CuSi$_2$O$_5$ (Pnnm, No. 58); r2SCAN; mean atomic volume: 14 A^3/atom
GaZn$_2$GeI$_3$ (Pmm2, No. 25); r2SCAN; mean atomic volume: 32 A^3/atom
PtSb$_2$Te$_5$ (P$\bar{3}$m1, No. 164); r²SCAN+rVV10; mean atomic volume: 30 A^3/atom
WPtO$_4$ (P$\bar{1}$, No. 2); r²SCAN+U; mean atomic volume: 13 A^3/atom
Zn$_3$Te$_2$S (Cmc2$_1$, No. 36); r²SCANh; mean atomic volume: 25 A^3/atom
AuPdAgO$_4$ (Pmc2$_1$, No. 26); r2SCAN; mean atomic volume: 15 A^3/atom
Mo$_3$FeCa$_2$O$_{12}$ (I4$_1$/a, No. 88); r²SCAN+U; mean atomic volume: 12 A^3/atom
Pt$_3$CuO$_6$ (C2/m, No. 12); r²SCAN+U; mean atomic volume: 11 A^3/atom